With TASK, we obtain for a Ga vacancy near the SiO2 interface on both polar faces of Al0.25Ga0.75N (d = 1.2 Å from interface 2 into Al0.25Ga0.75N, (000-1) N-face of Al0.25Ga0.75N abutting SiO2, NN: 4 N) (remark: one site in one model; a metastable level in HSE06; the defect moves or rebonds away from this site; includes a wider rearrangement of the stack; not converged with the cell's size; the same calculation in HSE06 missed its lab check) an ε(+2/-1) − E_VBM, Al0.25Ga0.75N of 1.47 eV and an ε(0/-1) − E_VBM, Al0.25Ga0.75N of 1.32 eV.
Calculations on N vacancy close to the Al0.25Ga0.75N(0001)/Al2O3 interface (depth 1.5 Å in Al0.25Ga0.75N from interface 1 (Ga-polar (0001) Al0.25Ga0.75N/Al2O3), site with 1 Al and 3 Ga neighbours) with TASK (remark: one site in one model; a metastable level in HSE06; the defect moves or rebonds away from this site; a lower state of another sort isn't counted; not converged with the cell's size; the same calculation in HSE06 missed its lab check) yield an ε(+3/+2) − E_VBM, Al0.25Ga0.75N of 1.17 eV.
With r²SCAN, we obtain for an interfacial N dangling bond backed by two Si and one Al, with F added, in Si3N4 on the polar faces of Al0.25Ga0.75N (a-Si3N4, 1.1 Å from interface 1 on metal-polar Al0.25Ga0.75N(0001)) (remark: one site in one model; one charge is only metastable; the glass itself may hold the carrier; a lower structure may be missing; the passivant doesn't stay bonded at the defect; the defect moves or rebonds away from this site; a nearby site is lower; a lower state of another sort isn't counted; the same calculation in HSE06 missed its lab check) an ε(0/-1) − E_VBM, Al0.25Ga0.75N of 0.26 eV.